Calculated properties

| crystal | symmetry | functional | result |
|---|---|---|---|
| CsKCuPO4 | P212121 | r2SCAN | net magnetization 0.0 μB/atom |
| half-Heusler HfIrBi | - | r2SCAN | shear modulus μ 63 GPa; E 165 GPa |